Calculated properties

Compound	Symmetry	Theory	Computed band gap [eV]
hexagonal V₄SiC₂S	P-6m2	HSE06 hybrid DFT	0.00